Simulation summary

| compound | symmetry | case | experiment | theory | remark | vacuum work function [eV] |
|---|---|---|---|---|---|---|
| Au2SnSb | R3m | (11-20) surface, 10.3 Å film | - | DFT (PBEsol) | - | 4.41 |
| Au3SbBi2(100) slab | Cmcm, no. 63 | 6.8 Å film | - | hybrid DFT (HSE06) | - | 4.22 |
| GdOs2(10-10) slab | P63/mmc, no. 194 | 9.1 Å film | - | DFT (r2SCAN) | doubtful | 3.16 |
| RuB (ruthenium monoboride) | I41md, no. 109 | (100) face, 8.5 Å film | - | rMS-RPBEl | - | 4.41 |
| Y3Co2(10-10) slab | P-3m1, no. 164 | 11.9 Å film | - | hybrid DFT (HSE06) | - | 3.22 |
| Y2NiGe6(010) slab | Amm2, no. 38 | 7.9 Å film | - | hybrid DFT (HSE06) | - | 4.21 |
| V | Im-3m | (10-11) surface, 10.2 Å film | V (bcc, Im-3m): work function 4.3 eV (photoelectric emission) | DFT-LDA | - | 5.17 |
| GdRu2B2(010) slab | Fddd, no. 70 | 6.7 Å film | - | DFT (PBEsol) | - | 4.25 |